Compound  Space group  Theory  Remark  Result
Ti3V2As3  P63/mcm  r2SCAN  -  V quadrupolar coupling constant C_Q (absolute value) 2.83 MHz; highest ν_NQR(V) 0.606 MHz; As-site V_zz 5.48 ×10²¹ V/m²; electric field gradient asymmetry η at the arsenic nucleus 0.31; As quadrupolar coupling constant C_Q (absolute value) 41.2 MHz; highest ν_NQR(As) 20.9 MHz
Er2FeGa8  P4/mmm  r2SCAN  4f levels left out  calculated band gap 0.00 eV